DFT results

Task: estimate the revPBE result for YInScAlN4 [P2/m] (remark: doubtful: it includes the strain energy of another functional's geometry).
Answer: formation energy referenced to the P2/m phases of Y2ScAlN4 and In2ScAlN4 -30.87 meV/atom